## TaWSi₂ in Pm, No. 6, on the lattice of TaWAl2
WC results
density of states within about 0.2 eV of the Fermi energy: 0.608 states/eV per atom
average v_F: 3.630 10⁵ m/s

## Y₂ScInO in P4/mmm, No. 123
SevenNet-l3i5 (machine-learned potential) results
compression modulus: 100 GPa

## ordered Ta₂.₅Nb₀.₅C₂ in P4/m, No. 83, at 1.5 GPa
DFT (PBEsol) results
atomic volume: 12 Å³/atom

## Cd₄Bi₂O in I4/mmm, No. 139
DFT (PBEsol) results
density of states within about 0.2 eV of the Fermi energy: 0.322 states/eV per atom

## InGa₃As₂Sb₂ in Amm2, No. 38, at 2 GPa
hybrid DFT (HSE06) results
atomic volume: 26 Å³/atom

## BaAgBr₆ in R3̄m, No. 166
DFT (r2SCAN) results
elastic constant C33: 55.12 GPa
elastic constant C44: 10.09 GPa
VRH Poisson's ratio: 0.374
polycrystalline P-wave velocity: 2.482 km/s
transverse sound velocity v_t of the polycrystalline aggregate: 1.112 km/s
Debye temperature Θ_D from the average sound velocity: 118.0 K

## NaNbS₃ in Amm2, No. 38
hybrid DFT (HSE06) results
remark: doubtful: it includes the strain energy of another functional's geometry
formation enthalpy: -0.9 eV/atom

## Hg2Pd3 in C2/m
DFT (PBEsol) results
compression modulus: 155 GPa

## Ag2LaYSe4 in P2/m
r2SCAN0 results
computed bandgap energy: 3.5 eV

## TaPt₆Al in P4/mmm, No. 123
EAM (force field) results
Voigt–Reuss–Hill shear modulus: 43.06 GPa
aggregate Young's modulus Y (VRH): 121.3 GPa
elastic constant C11: 247.1 GPa
elastic constant C12: 207.8 GPa
elastic constant C13: 204.2 GPa
elastic constant C33: 262.6 GPa

## Au₂Al₂SeS₃ in Cm, No. 8
TASK results
effective mass of electrons: 0.49 m_0

## Mn₂Co₃Al in Cmmm, No. 65
DFT (r2SCAN) results
lowest zone-center optical phonon frequency (negative if imaginary): 154.0 1/cm

## Ca6PtAg in Amm2, +2.25% uniaxial strain along [010]
DFT-LDA results
density of states within about 0.2 eV of the Fermi energy: 0.764 states/eV per atom

## Sc₂CuAl in P4/mmm, No. 123
DFT (PBEsol) results
elastic constant C13: 75.01 GPa
elastic constant C33: 117.5 GPa
elastic constant C44: 73.76 GPa
intraband plasma frequency ω_p (isotropic average): 3.843 eV
ab-plane unscreened plasma frequency: 3.728 eV
c-axis Drude plasma frequency: 4.062 eV

## RbLi₂F₃ in Immm, No. 71, on the lattice of KLi2F3
hybrid DFT (HSE06) results
computed minimum direct energy gap: 9.897 eV

## AgAlSnTe₄ in I4̄, No. 82
DFT (PBEsol) results
remark: without LO-TO splitting
top zone-centre optical mode: 308 1/cm